With DFT (LDA), we obtain for Nb2CO (space group R-3m) (remark: doubtful: it includes the strain energy of another functional's geometry) a formation energy of -1.4 eV/atom.

Calculations on defect chalcopyrite HgGa2Se4 (space group #82) (uniaxial strain ∥ [001]: -1.5%) with DFT-PBE yield a mean electron effective mass of 0.11 m_e.

With DFT-PBE, we obtain for Cu12Sn2SiGe (space group #42) (-1% (010) biaxial strain) a lattice constant a of 8.420 Å, a lattice constant b of 11.20 Å, a lattice constant c of 9.200 Å, a density of 8.428 g/cm³, a mean distance to the nearest neighbour of 2.583 Å and a shortest distance from Ge to its first shell of neighbours of 2.605 Å.

Calculations on Ta7NbC2N2 (space group #6) (-3.6% (010) biaxial strain) with MACE-MPA-0 (machine-learned potential) yield an energy relative to the unstrained cell of 61.30 meV/atom and a mean in-plane stress, positive in tension of -21.42 GPa.

With DFT-PBEsol, we obtain for GaVC2 (space group Cm) (+4.5% biaxial strain in the (001) plane) a calculated smallest direct gap of 0.548 eV.

With DFT-PBE, we obtain for a two-dimensional crystal of VReTe4 an electron affinity of 4.2 eV.

Calculations on W2Mo2Se7Te (space group #156) (-3% (0001) biaxial strain) with WC yield a calculated band gap of 0.6 eV.

With DFT-PBEsol, we obtain for 3R delafossite CuYO2 a mean electron effective mass of 0.65 m_e.

Calculations on ordered Cd3P1.5As0.5 (space group #166) with DFT-PBEsol (remark: doubtful) yield a density of states within about 0.2 eV of the Fermi level of 0.142 states/eV per atom.

With DFT-PBEsol, we obtain for NbCu (space group Pm-3m) (remark: doubtful) a density of states within about 0.2 eV of the Fermi level of 0.640 states/eV per atom.

With Stillinger-Weber (force field), we obtain for a two-dimensional crystal of WSeTe (biaxial strain ε∥ = +3%) (remark: without LO-TO splitting) a highest zone-center phonon frequency of 344 cm-1.

Calculations on HfAsI (space group P3m1) (+2% biaxial strain in the (0001) plane, other dimensions held) with PBE+D3(BJ) yield a calculated band gap of 1.3 eV.

Calculations on Ba4PbTi5O15 (space group #123) (uniaxial strain ∥ [110]: -1.5%) with DFT (r2SCAN) yield an energy relative to the unstrained cell of 2.833 meV/atom and a uniaxial stress, positive in tension of -4.567 GPa.

With LDA+U, we obtain for SnCoPF (space group #123) a net magnetic moment of 0.5 μB/atom.

With DFT-PBEsol, we obtain for rocksalt YAs (space group #225) a Poisson's ratio (Hill average) of 0.232, a longitudinal speed of sound in a polycrystal of 5.201 km/s, a transverse speed of sound in a polycrystal of 3.073 km/s and an elastic Debye temperature of 352.5 K.

With MACE-MPA-0 (machine-learned potential), we obtain for NiCu (space group #141) (+2.25% (001) biaxial strain) a volume of 12 Å³/atom.

With DFT-PBEsol, we obtain for Cs3Bi (space group #194) a volume of 52 Å³/atom.

Calculations on CaMn2Sb2 (space group P-3m1) (at 4 GPa) with DFT-PBEsol yield a calculated band gap of 0.0 eV.

Calculations on a two-dimensional crystal of BiSbTe3 (biaxial strain ε∥ = +0.75%) with WC yield a calculated smallest direct gap of 1.023 eV.

With SevenNet-0 (machine-learned potential), we obtain for rocksalt ScN (space group #225) a shear modulus (Hill average) of 97.30 GPa, a Young's modulus (Hill average) of 246.1 GPa, an elastic constant C11 of 285.0 GPa, an elastic constant C12 of 118.6 GPa, an elastic constant C44 of 108.0 GPa and a Poisson's ratio (Hill average) of 0.264.

Calculations on ZrHf2NbN4 (space group #65) (uniaxial strain ∥ [010]: -1.2%) with DFT-PBEsol yield a lattice constant a of 6.346 Å, a lattice constant b of 8.859 Å, a lattice constant c of 3.172 Å, a density of 11.12 g/cm³, a mean distance to the nearest neighbour of 2.213 Å and a shortest distance from Hf to its first shell of neighbours of 2.215 Å.

With PET-OMat-S (machine-learned potential), we obtain for MnFeCo3Ni3 (space group P4mm) (+1% uniaxial strain along [110]) a volume of 11 Å³/atom.

With DFT (LDA), we obtain for Au3In4Sn2 (space group P-3m1) (P-3m1 order with 33% unlike pairs) a density of states within about 0.2 eV of the Fermi level of 0.363 states/eV per atom.

Calculations on HT-LiCoO2 with GW (G0W0 from PBE) yield a calculated smallest direct gap of 1.919 eV.